bare (111)-oriented aluminum surface, ordered monolayer of the carboxylic acid C19H38O2 (R-COOH → RCOO* + ½ H2, R = octadecyl), packing density 4.84 molecules/nm², 1 per supercell by r²SCAN+rVV10 on rev-vdW-DF2 geometries (remark: not checked against measurements; a thicker slab binds a little more weakly) -> reaction energy per molecule (from the uncoated surface and the gas, negative if favourable) -3.21 eV
adsorbate-free AlN(10-10), ordered monolayer of the phosphonic acid C6H6F9O3P (R-PO(OH)2 → RPO3H* + H*, R = 1H,1H,2H,2H-perfluorohexyl, H* on a surface anion), packing density 2.59 molecules/nm², 2 per supercell by BEEF-vdW on rev-vdW-DF2 geometries (remark: not checked against measurements; protons moved, so the layer isn't quite the equation's product) -> reaction energy per molecule (from the uncoated surface and the gas, negative if favourable) -6.59 eV
adsorbate-free NiAl(110), ordered monolayer of the phosphonic acid C11H25O3P (R-PO(OH)2 → RPO3H* + ½ H2, R = undecyl), packing density 3.46 molecules/nm², 2 per supercell by BEEF-vdW on rev-vdW-DF2 geometries (remark: not checked against measurements) -> reaction energy per molecule (from the uncoated surface and the gas, negative if favourable) -2.77 eV, work function of the uncoated surface 4.91 eV
bare (111)-oriented nickel surface, ordered monolayer of the phosphonic acid C7H9O3P (R-PO(OH)2 → RPO3H* + ½ H2, R = benzyl), packing density 3.85 molecules/nm², 2 per supercell by optB88-vdW on rev-vdW-DF2 geometries (remark: not checked against measurements) -> reaction energy per molecule (from the uncoated surface and the gas, negative if favourable) -2.11 eV
hydroxylated rutile SnO2(110), with 4.7 terminal OH and 4.7 bridging OH per nm², ordered monolayer of the silanetriol C12H28O3Si (O-H* + R-Si(OH)3 → O-Si(OH)2R* + H2O, R = dodecyl), 4.66 molecules per nm², 2 per cell by optB88-vdW on rev-vdW-DF2 geometries (remark: not checked against measurements; sensitive to the slab's thickness; the silanes aren't cross-linked; includes a rearrangement of the surface) -> reaction energy per molecule (from the uncoated surface and the gas, negative if favourable) -1.63 eV
bare (100)-oriented copper surface, ordered monolayer of the phosphonic acid C11H26NO3P (R-PO(OH)2 → RPO3H* + ½ H2, R = 11-aminoundecyl), packing density 3.94 molecules/nm², 1 per supercell by BEEF-vdW on rev-vdW-DF2 geometries (remark: not checked against measurements) -> reaction energy per molecule (from the uncoated surface and the gas, negative if favourable) -1.93 eV, work function of the uncoated surface 4.77 eV
bare GaN(10-10), ordered monolayer of the thiol C6H6S (R-SH → RS* + H*, R = phenyl, H* on a surface anion), 4.06 molecules per nm², 2 per cell by r²SCAN+rVV10 on rev-vdW-DF2 geometries (remark: not checked against measurements) -> reaction energy per molecule (from the uncoated surface and the gas, negative if favourable) -3.17 eV
bare (0001)-oriented titanium surface, ordered monolayer of the phosphonic acid C12H27O3P (R-PO(OH)2 → RPO3H* + ½ H2, R = dodecyl), packing density 3.85 molecules/nm², 2 per supercell by optB88-vdW on rev-vdW-DF2 geometries (remark: not checked against measurements; r2SCAN+rVV10's magnetism here may be an artefact; a packing that reacted further is lower, so the layer may not last; without spin, though the layer may be magnetic) -> reaction energy per molecule (from the uncoated surface and the gas, negative if favourable) -5.27 eV